Simulation summary

Formula	System	Method	Remark	Result
HF-induced Si–C bond rupture in Si(OH)3-CH2SiH3 (a molecular model of SiC or SiCO) in aqueous media	4 additional explicit water molecules, 1 M etchant, dissociative pathway	r²SCAN-D4/SMD//B3LYP-D4	this method missed its lab check	free energy of activation ΔG_act (25 °C, max. rise from reactants or any prior minimum) 140.8 kJ mol⁻¹; log10 of the Eyring rate constant per bond (s⁻¹) at 25 °C and 1 M etchant -11.9
hydrogenated amorphous silicon carbide (SiC:H) with 42% H (modelled as Si40C44H60)	reaction Si-CH3 + NH3 → Si-NH2 + CH4 of one molecule with one Si-CH3 bond, at one 1.89 Å bond picked as typical, with the attacked Si bonded to 4 C, and the leaving C to 3 H and 1 Si at angles of 111°, 111° and 112° to the bond	r²SCAN+rVV10	not checked against measurements; the glass is a bond-switching model	reactant complex energy with respect to the isolated molecule and the empty glass 0.43 eV
CH3NH2* → CH3* + NH2* on Rh(111)	-	r²SCAN+rVV10//rev-vdW-DF2	not checked against measurements; the slab's lower magnetic state isn't used	reaction energy relative to isolated adsorbed species, without coadsorbate interactions -0.01 eV
B at the Ir(111)/α-Al2O3(0001) coincidence interface with Al-terminated α-Al2O3	preferred interstitial site, one solute in every 0.77 nm², 3:1 surface cells coincident, 30° twist, Al2O3 lattice strained by -1.1% and -1.1%	r²SCAN	not checked against measurements; an idealized interface, with no sites tried inside the Al2O3; the cell's two interfaces act on each other across the thin layer	E_seg vs. interstitial solute in bulk Ir (E_seg < 0: segregation favored) -1.36 eV